NaThHf2Pd5 (P4/nmm), (001) surface / r2SCAN+rVV10 / surface formation energy 0.25 J/m2
defect chalcopyrite Ga₂Te₄Zn(101) / r2SCAN / surface formation energy 0.37 J/m2